formula & space group & theory & elastic constant C$_{11}$ [GPa] & elastic constant C$_{12}$ [GPa] & elastic constant C$_{13}$ [GPa] & elastic constant C$_{22}$ [GPa] & elastic constant C$_{23}$ [GPa] & elastic constant C$_{33}$ [GPa] \\
\hline
V3MoS8 & Cm & r2SCAN+rVV10 & 45.3 & 12.8 & 13.3 & 200 & 57.1 & 193 \\
beta-zirconium molybdate & - & DFT (r2SCAN) & 194 & 101 & 92.3 & 119 & 53.5 & 194 \\